Calculated properties

| Crystal | Functional | Remark | Energy change of the surface reaction, each species adsorbed on its own [eV] |
|---|---|---|---|
| cyclo[C(CH)CHCHCHCH]* → cyclo[C(C)CHCHCHCH]* + H* on Rh(211) | optB88-vdW//rev-vdW-DF2 | not checked against measurements | -0.39 |